When a neutral Cs vacancy in CsMnCl3 [Pm-3m] (40-atom cell) is calculated with DFT-LDA, the theoretical width of the largest electronic gap close to EF is 2.010 eV and the theoretical occupied-unoccupied gap is 0.000 eV.

When the Pt3Cu2In (010) surface [Cmmm, no. 65] (slab thickness = 12.1 Å) is calculated with DFT (PBEsol), the surface formation energy is 1.6 J/m².